C8H5BrN2O6 in P-1, No. 2; rVV10; bulk modulus 14 GPa
FePbGe in Pbcm, No. 57; MACE-MPA-0 (machine-learned potential); bulk modulus 53 GPa
Ba3BiAs4 in Immm, No. 71; SevenNet-l3i5 (machine-learned potential); bulk modulus 35 GPa
MoPO4 in Cmcm, at 15 GPa; PBEsol (remark: not the ground state); bulk modulus 154 GPa
ScCr5 in C2/m, No. 12; PBEsol; bulk modulus 199 GPa
W2MoCo in R-3m; EAM (force field); bulk modulus 169 GPa
Cu4AgSn in C2, No. 5; MACE-MPA-0 (machine-learned potential); bulk modulus 109 GPa
MgPt2Al in P4/mmm, No. 123; SevenNet-l3i5 (machine-learned potential); bulk modulus 148 GPa
Co3Zn2Pb in P-3m1; PET-OMat-S (machine-learned potential); bulk modulus 144 GPa
In4BNAs4 in R3m; PET-OMat-S (machine-learned potential); bulk modulus 61 GPa
Fe3Co2 in C2/c, No. 15; PBEsol; bulk modulus 312 GPa
NiCuAl in Imma, No. 74; MACE-MPA-0 (machine-learned potential); bulk modulus 139 GPa
CoIr5Si3 in I-4m2; PET-OMat-S (machine-learned potential); bulk modulus 226 GPa
UPtCu4 in F-43m; PBEsol; bulk modulus 188 GPa
NiBeZn2S4 in I-42m, No. 121; PET-OMat-S (machine-learned potential); bulk modulus 71 GPa
Zn3HgSe4 in Fmm2, No. 42, ordered Amm2 structure; Stillinger-Weber (force field); bulk modulus 64 GPa